Formula	Symmetry	Method	Result
TlFeSe2	C2/m	r²SCAN+rVV10	Tl-projected mean phonon frequency 37 1/cm; Fe-projected mean phonon frequency 214 1/cm; Se-projected mean phonon frequency 129 1/cm
farringtonite-type Co3(PO4)2	-	r²SCAN+U	Co-projected mean phonon frequency 206 1/cm; P-projected mean phonon frequency 641 1/cm; O-projected mean phonon frequency 514 1/cm
LaFeSi	P4/nmm	r²SCAN	La-projected mean phonon frequency 97 1/cm; Fe-projected mean phonon frequency 172 1/cm; Si-projected mean phonon frequency 267 1/cm
LiBa4CuO4(CO3)2	I-42m	r²SCAN	Li-projected mean phonon frequency 240 1/cm; Ba-projected mean phonon frequency 107 1/cm; Cu-projected mean phonon frequency 277 1/cm; C-projected mean phonon frequency 995 1/cm; O-projected mean phonon frequency 427 1/cm
RhF4	Fdd2	r²SCAN	Rh-projected mean phonon frequency 263 1/cm; F-projected mean phonon frequency 335 1/cm
FeCrIrO6	P-31c	r²SCAN+U	Fe-projected mean phonon frequency 201 1/cm; Cr-projected mean phonon frequency 274 1/cm; Ir-projected mean phonon frequency 184 1/cm; O-projected mean phonon frequency 459 1/cm
BaAg2SiSe4	I222	r²SCAN+rVV10	Ag-projected mean phonon frequency 72 1/cm; Ba-projected mean phonon frequency 80 1/cm; Si-projected mean phonon frequency 364 1/cm; Se-projected mean phonon frequency 140 1/cm
CsSnS3	P-1	r²SCAN+rVV10	Cs-projected mean phonon frequency 55 1/cm; Sn-projected mean phonon frequency 143 1/cm; S-projected mean phonon frequency 226 1/cm
stannite Cu2CdGeS4	-	r²SCAN	Cu-projected mean phonon frequency 112 1/cm; Cd-projected mean phonon frequency 97 1/cm; Ge-projected mean phonon frequency 203 1/cm; S-projected mean phonon frequency 269 1/cm
NaSr4B3N6	Im-3m	r²SCAN	Na-projected mean phonon frequency 240 1/cm; Sr-projected mean phonon frequency 125 1/cm; B-projected mean phonon frequency 770 1/cm; N-projected mean phonon frequency 485 1/cm
RbAu3S2	P-3m1	r²SCAN+rVV10	Rb-projected mean phonon frequency 56 1/cm; Au-projected mean phonon frequency 72 1/cm; S-projected mean phonon frequency 274 1/cm
InSbS	Cm	r²SCAN+rVV10	In-projected mean phonon frequency 114 1/cm; Sb-projected mean phonon frequency 122 1/cm; S-projected mean phonon frequency 214 1/cm
CaCuAs	P63/mmc	r²SCAN	arithmetic mean of the phonon frequencies 155 1/cm; θD (from mean phonon frequency) 298 K; maximum phonon gap 0 1/cm; ZPE 28.9 meV/atom; specific heat cv at 298 K 0.398 J/g·K
ZnIn2Se4	P-42m	r²SCAN+rVV10	Zn-projected mean phonon frequency 142 1/cm; In-projected mean phonon frequency 126 1/cm; Se-projected mean phonon frequency 148 1/cm
KH3F4	R-3c	r²SCAN	K-projected mean phonon frequency 122 1/cm; H-projected mean phonon frequency 1562 1/cm; F-projected mean phonon frequency 227 1/cm
La2(SO4)3	R-3c	r²SCAN	La-projected mean phonon frequency 134 1/cm; S-projected mean phonon frequency 693 1/cm; O-projected mean phonon frequency 476 1/cm
MnGa2Se2S2	P1	r²SCAN	Mn-projected mean phonon frequency 162 1/cm; Ga-projected mean phonon frequency 178 1/cm; Se-projected mean phonon frequency 151 1/cm; S-projected mean phonon frequency 253 1/cm
Mg6MnS8	Fm-3m	r²SCAN	Mg-projected mean phonon frequency 228 1/cm; Mn-projected mean phonon frequency 226 1/cm; S-projected mean phonon frequency 239 1/cm
Sn3F8	P2_1/c	r²SCAN+rVV10	Sn-projected mean phonon frequency 150 1/cm; F-projected mean phonon frequency 273 1/cm
Ag2MgSiSe4	I-42m	r²SCAN+rVV10	Ag-projected mean phonon frequency 74 1/cm; Mg-projected mean phonon frequency 229 1/cm; Si-projected mean phonon frequency 354 1/cm; Se-projected mean phonon frequency 149 1/cm
Cs2PtCl4	P4/mmm	r²SCAN+rVV10	Cs-projected mean phonon frequency 58 1/cm; Pt-projected mean phonon frequency 109 1/cm; Cl-projected mean phonon frequency 183 1/cm
BiSeBr	Pnma	r²SCAN+rVV10	Bi-projected mean phonon frequency 77 1/cm; Se-projected mean phonon frequency 147 1/cm; Br-projected mean phonon frequency 85 1/cm
Ba10Bi4O3	I4/mmm	r²SCAN+rVV10	Ba-projected mean phonon frequency 76 1/cm; Bi-projected mean phonon frequency 61 1/cm; O-projected mean phonon frequency 233 1/cm
MnSO3	R-3	r²SCAN+U	Mn-projected mean phonon frequency 173 1/cm; S-projected mean phonon frequency 499 1/cm; O-projected mean phonon frequency 449 1/cm
LaRhSi2	Cmcm	r²SCAN	La-projected mean phonon frequency 112 1/cm; Rh-projected mean phonon frequency 148 1/cm; Si-projected mean phonon frequency 252 1/cm
LiVO(PO4)	Pnma	r²SCAN+U	Li-projected mean phonon frequency 323 1/cm; V-projected mean phonon frequency 351 1/cm; P-projected mean phonon frequency 645 1/cm; O-projected mean phonon frequency 504 1/cm
Ag2SeO3	P2_1/c	r²SCAN	Ag-projected mean phonon frequency 75 1/cm; Se-projected mean phonon frequency 241 1/cm; O-projected mean phonon frequency 380 1/cm
Co7O2(AsO6)(AsO4)	Imma	r²SCAN+U	Co-projected mean phonon frequency 208 1/cm; As-projected mean phonon frequency 318 1/cm; O-projected mean phonon frequency 459 1/cm
ScNi4As2	P4_2/mnm	r²SCAN	Sc-projected mean phonon frequency 179 1/cm; Ni-projected mean phonon frequency 185 1/cm; As-projected mean phonon frequency 197 1/cm
β-NiUO4	-	r²SCAN+U	Ni-projected mean phonon frequency 195 1/cm; U-projected mean phonon frequency 162 1/cm; O-projected mean phonon frequency 394 1/cm
Sb2AsSe2	C2/m	r²SCAN+rVV10	arithmetic mean of the phonon frequencies 124 1/cm; θD (from mean phonon frequency) 239 K; maximum phonon gap 9 1/cm; ZPE 23.1 meV/atom; specific heat cv at 298 K 0.252 J/g·K
hexagonal LiCdBO3	-	r²SCAN	Li-projected mean phonon frequency 432 1/cm; Cd-projected mean phonon frequency 125 1/cm; B-projected mean phonon frequency 890 1/cm; O-projected mean phonon frequency 478 1/cm